With a learned potential, we obtain for C$_{20}$Sb$_3$O$_2$F$_5$ (P1) (pair: F O) a ΔE of the lowest-energy other atomic arrangement vs. the reference crystal by machine-learning force field (minimal cells, or any cell if clearly more stable than the reference, MLFF-relaxed and not DFT-relaxed) of 1 meV atom⁻¹.
With a learned potential, we obtain for NaSmB$_4$O$_8$ (P2$_1$2$_1$2) (pair: Na Sm) a ΔE of the lowest-energy other atomic arrangement vs. the reference crystal by machine-learning force field (minimal cells, or any cell if clearly more stable than the reference, MLFF-relaxed and not DFT-relaxed) of 2 meV atom⁻¹.